crystal; system; functional; remark; result
(101) surface of α-cristobalite SiO₂ with 4.9 Q³ silanols per nm²; reaction O-H* + AlMe2Cl → O-AlMe2* + HCl (first ligand exchange), 1.63 nm² surface cell; HSE06-D3(BJ)//r2SCAN+rVV10; -; "theoretical HOMO–LUMO gap of the thin slab before reaction (including surface states) 7.75 eV; energy of the slab's highest occupied state with respect to vacuum prior to reaction -9.19 eV; vacuum-aligned lowest empty level of the slab before the surface reaction -1.44 eV; theoretical thin-slab band gap including surface states after the reaction and removal of any gaseous product 5.66 eV; vacuum-aligned highest occupied eigenvalue of the slab in the final state without any gas-phase product -7.12 eV; lowest unoccupied eigenvalue of the final-state slab (E_vac = 0, any gas-phase product removed) -1.46 eV"
β-Si3N4(0001) with 6.0 NH2 and 6.0 NH per nm²; "etch step (*N)2SiF2 + HF(g) + MeOH(g) → (*N)SiF3 + *NH + CH3OH(g) (HF breaking the Si-N back bond, with MeOH as the proton's relay; once the site has reacted with 1 HF; the site also has a dative bond to *NH2), 1.50 nm² cell"; HSE06-D3(BJ)//r2SCAN+rVV10; the product has a lower form; "theoretical thin-slab band gap including surface states after the reaction step and removal of any gaseous product 4.42 eV; vacuum-aligned highest occupied level of the product slab, free of gaseous products -5.13 eV; lowest unoccupied eigenvalue of the reacted slab, referenced to the vacuum level, with no gas-phase products present -0.72 eV"
hydrogen-passivated Si₀.₅Ge₀.₅(100)-2×1 surface with a single H bonded to every dimer atom; etch step (*Ge)(*Si)(*SiH)GeF + HF(g) + H2O(g) → (*Ge)(*SiH)GeF2 + *SiH + H2O(g) (HF breaking the Ge-Si back bond, with H2O as the proton's relay), Ge bound before reaction to one F (1.77 Å), two Si (2.40 and 2.47 Å) and another Ge (2.44 Å), of which the 2.40 Å bond breaks, 1.22 nm² in-plane cell; HSE06-D3(BJ)//r2SCAN+rVV10; "its k-points omit Γ, so the gap may be too wide; one random arrangement of the alloy"; "theoretical HOMO–LUMO gap of the thin slab before the step, including surface states 2.03 eV; energy of the highest occupied state of the initial slab, referenced to vacuum -5.60 eV; LUMO level of the slab before the etch step (E_vac = 0) -3.57 eV; theoretical thin-slab bandgap (transition state, surface states included) 1.90 eV; theoretical thin-slab band gap including surface states after the reaction step and removal of any gaseous product 2.16 eV; vacuum-aligned highest occupied level of the product slab, free of gaseous products -5.88 eV"
fluorine-terminated silicon (110) with one Si-F bond per top-layer atom; etch step (*Si)(*SiF)2SiF + H(g) → Si-H-Si, with the radical bridging the two atoms whose bond has parted (H• breaking the Si-Si chain bond), 1.25 nm² supercell; HSE06-D3(BJ)//r2SCAN+rVV10; its k-points omit Γ, so the gap may be too wide; "theoretical HOMO–LUMO gap of the thin slab before the step, including surface states 2.43 eV; energy of the highest occupied state of the initial slab, referenced to vacuum -7.40 eV; LUMO level of the slab before the etch step (E_vac = 0) -4.97 eV"